Compound & Space group & System & Theory & Result \\
\hline
BeCN2 & I-42d & - & r2SCANh & clamped-ion dielectric permittivity ε(∞) 3.45; frequency of the lowest Γ-point optical mode 144 cm^-1; ω_max(Γ) with LO–TO splitting 2323 cm^-1 \\
Y4C3 & I-43d & - & r2SCAN meta-GGA & mass density 5.32 g/cm3; atomization energy per atom 6.01 eV per atom \\
orthorhombic LiIn3GaP3TeS & Imm2 & temperature: 300 & r2SCAN+rVV10 & c-axis lattice thermal conductivity at room temperature from the Boltzmann transport equation with r2SCAN 3.01 W/m-K \\
tetragonal Ca8Mg2NiPt & P422 & - & r2SCAN meta-GGA & modulus of elasticity in shear 12 GPa; Young's modulus 31 GPa \\